First-principles data

We ran transition-state theory on rev-vdW-DF2//r²SCAN+rVV10 on the etch step (*Ge)2(*GeH)SiH + HCl(g) → (*Ge)(*GeH)SiHCl + *GeH (HCl breaking the Si-Ge back bond; Ge in place of three of the site's Si neighbours) on (2×1) Si(100) with H on every dimer atom, one each (1.18 nm² surface cell) (remark: r2SCAN+rVV10 missed its lab check on barriers; a lower path may exist; other bonds change too) and found that its log10 of the reaction rate per free site (s⁻¹) from the gas at 1 Torr and 25 °C is -15.1, its log10 of the reaction rate per free site (s⁻¹) from the gas at 1 Torr and 250 °C is -7.4, its log10 of the reaction rate per free site (s⁻¹) from the gas at 1 Torr and 600 °C is -3.2, its log10 k (k in s⁻¹) at 25 °C, starting from the adsorbed state is -8.5 and its log10 k (k in s⁻¹) at 250 °C, starting from the adsorbed state is 0.1.